| Formula | System | Functional | Remark | s-electron gain inside the atomic sphere vs. the same atom with no defect |
|---|---|---|---|---|
| a-InGaZnO (In:Ga:Zn = 3:1:1) | In atom (with a share of the trapped electrons; neighbours O at 2.06, 2.20, 2.27 and 2.40 Å; nearest metal Zn at 2.57 Å; 1.93 Å from the defect) at an O vacancy (charge 0; the missing O was bonded to 2 In and 2 Zn; nearest metals Zn at 1.5 Å, In at 1.9 Å, In at 2.3 Å, Zn at 2.3 Å and Zn at 3.5 Å) | DFT (r2SCAN) | a learned potential made the glass; it may ionize in a larger cell | 0.14 |
| a-InGaZnO (In:Ga:Zn = 3:2:1) | In atom (with a share of the trapped electrons; neighbours O at 2.17, 2.19, 2.19 and 2.36 Å; nearest metal In at 2.88 Å; 2.01 Å from the defect) at an O vacancy holding one H (charge -1; as H on metal; the missing O was bonded to 3 In; nearest metals In at 1.9 Å, In at 2.0 Å, In at 2.4 Å, In at 3.0 Å and Ga at 3.5 Å) | DFT (r2SCAN) | a learned potential made the glass; metals trap two of the electrons, and in HSE06 such forms are almost never as stable as charge +1 | 0.11 |